Computed values

According to LDA, La,Mo-codoped polar orthorhombic ZrO₂ (Pca2₁) with 6.25% La and 3.12% Mo on the cation sites (fully relaxed, one Zr₂₉La₂MoO₆₄ special quasirandom structure (SQS), single-domain, x_1 along the long axis and x_3 along P, with P referenced to fluorite) (remark: not checked against measurements) has an e33 of -2.10 C m⁻², an e31 of -1.63 C m⁻², an e32 of -1.78 C m⁻², an e15 of -0.19 C m⁻² and an e24 of 0.83 C m⁻².

At the r2SCAN level, wurtzite Al₀.₇₅Sc₀.₂₅N:Zn (6.25% of cation sites) with compensating N vacancies (2.08% of N sites) (zero stress, one Al₃₃Sc₁₂Zn₃N₄₇ special quasirandom structure (SQS), single-domain) (remark: not checked against measurements) shows an e33 of 1.96 C m⁻², an e31 of -0.60 C m⁻², an e15 of -0.28 C m⁻² and an effective e31 of a clamped film of -1.56 C m⁻².

At the PBEsol level, wurtzite GaN with 50% Y on the cation sublattice (zero stress, one Ga₂₄Y₂₄N₄₈ special quasirandom structure (SQS), single-domain) (remark: not checked against measurements) shows an e33 of 2.60 C m⁻², an e31 of -0.67 C m⁻², an e15 of -0.21 C m⁻² and an effective e31 of a clamped film of -2.54 C m⁻².

According to r2SCAN, wurtzite AlN co-doped with Zn (8.33% of cation sites) and Ti (8.33% of cation sites) ((0001) layer biaxially strained by +3%, one quasi-random Al₄₀Zn₄Ti₄N₄₈ structure, one polar domain) (remark: not checked against measurements) has an e33 of 2.45 C m⁻², an e31 of -0.36 C m⁻², an e15 of -0.06 C m⁻² and an effective e31 of a clamped film of -1.45 C m⁻².

At the PBEsol level, Si/C co-substituted wurtzite Al₀.₇₅Sc₀.₂₅N (8.33% of cation sites Si, 8.33% of anion sites C) (zero stress, one Al₃₂Sc₁₂Si₄C₄N₄₄ special quasirandom structure (SQS), single-domain) (remark: not checked against measurements) shows an e33 of 2.56 C m⁻², an e31 of -0.75 C m⁻², an e15 of -0.25 C m⁻² and an effective e31 of a clamped film of -2.22 C m⁻².

According to r2SCAN, charge-compensated Gd/Si co-doped polar orthorhombic ZrO₂ (Pca2_1) with Gd on 6.25% and Si on 3.12% of cation sites and vacancies on 1.56% of O sites (fully relaxed, one Zr₂₉Gd₂SiO₆₃ special quasirandom structure (SQS), single-domain, x_1 along the long axis and x_3 along P, with P referenced to fluorite) (remark: not checked against measurements; functionals disagree widely) has an e33 of -0.52 C m⁻².

At the PBEsol level, wurtzite AlN with 16.7% Sc on the cation sublattice ((0001) layer biaxially strained by -3%, one quasi-random Al₄₀Sc₈N₄₈ structure, one polar domain) (remark: not checked against measurements) shows an e33 of 1.25 C m⁻², an e31 of -0.80 C m⁻², an e15 of -0.53 C m⁻² and an effective e31 of a clamped film of -1.27 C m⁻².

According to PBEsol, the polar Pca2₁ phase of Hf₀.₅Zr₀.₅O₂ with 3.12 cat.% Be and compensating vacancies on 1.56% of O sites (coherently strained (001) film, -2% biaxial, disorder represented by one Zr₁₆Hf₁₅BeO₆₃ quasirandom cell, single ferroelectric domain, 1-axis long, 3-axis parallel to the fluorite-referenced polarization) (remark: not checked against measurements; functionals disagree widely) has an e33 of -0.92 C m⁻².

At the HSE06 level, wurtzite Al0.75Sc0.25N with Zn on 4.17% of the cation sites and O on 4.17% of the anion sites (stress-free, one quasi-random Al34Sc12Zn2N46O2 cell, single domain) (remark: not checked against measurements) shows an e33 of 2.27 C m⁻², an e31 of -0.69 C m⁻², an e15 of -0.28 C m⁻² and an effective e31 of a clamped film of -1.88 C m⁻².

At the LDA level, the polar Pca2₁ phase of HfO₂ with 3.12 cat.% Sr and compensating vacancies on 1.56% of O sites (coherently strained (001) film, -2% biaxial, disorder represented by one Hf₃₁SrO₆₃ quasirandom cell, single ferroelectric domain, 1-axis long, 3-axis parallel to the fluorite-referenced polarization) (remark: not checked against measurements) shows an e33 of -1.01 C m⁻², an e31 of -0.67 C m⁻², an e32 of -1.55 C m⁻², an e15 of 0.01 C m⁻² and an e24 of 0.75 C m⁻².

At the r2SCAN level, wurtzite-type Al₀.₆₇Sc₀.₃₃N containing 8.33 at.% substitutional phosphorus on an anion basis (zero stress, one Al₃₂Sc₁₆P₄N₄₄ special quasirandom structure (SQS), single-domain) (remark: not checked against measurements) shows an e33 of 1.79 C m⁻², an e31 of -0.58 C m⁻², an e15 of -0.21 C m⁻² and an effective e31 of a clamped film of -1.41 C m⁻².

At the r2SCAN level, wurtzite AlN with Zn on 16.7% of the cation sites and Hf on 16.7% of the cation sites ((0001) film at 0% biaxial strain, one quasi-random Al32Zn8Hf8N48 cell, single domain) (remark: not checked against measurements) shows an e33 of 2.03 C m⁻², an e31 of -0.63 C m⁻², an e15 of -0.28 C m⁻² and an effective e31 of a clamped film of -1.55 C m⁻².